Calculated properties

formula	space group	system	theory	remark	ΔE_f [eV]
ZrMoSeTe3	P3m1	neutral zirconium antisite on the molybdenum site (Zr_Mo), 24-atom cell, chemical potentials of the pure elements	optB86b-vdW	doubtful: it includes the strain energy of another functional's geometry	-1.2
Ti8ZnSb2	P-1	neutral titanium vacancy (V_Ti) (site 2 of 4), 33-atom cell, chemical potentials of the pure elements	r2SCAN+SOC	doubtful: it includes the strain energy of another functional's geometry	1.6
CaLa2Cu4Si4	Immm	neutral La vacancy, 33-atom cell, from the pure elements	MS-B86bl	doubtful: it includes the strain energy of another functional's geometry	4.7
CoNi2InSb	P-6m2	neutral indium interstitial (In_i), 30-atom cell, chemical potentials of the pure elements	PET-OMat-S (machine-learned potential)	-	0.4
Cu2MoO5	C2/m	neutral oxygen vacancy (V_O) (4-fold site), 32-atom cell, chemical potentials of the pure elements	r2SCAN+rVV10	doubtful: it includes the strain energy of another functional's geometry	2.4
Cd5B3O9Cl	Cm	neutral boron vacancy (V_B) (site 1 of 2), 36-atom cell, chemical potentials of the pure elements	r2SCAN	-	10.6
Y4Zn3Al	Pmmm	neutral Y vacancy (next to 2 Al and 6 Zn), 32-atom cell, from the pure elements	HSE06	doubtful: it includes the strain energy of another functional's geometry	2.0
Cs2SnSb2	C2/c	neutral antimony vacancy (V_Sb), 30-atom cell, chemical potentials of the pure elements	HSE06	-	1.2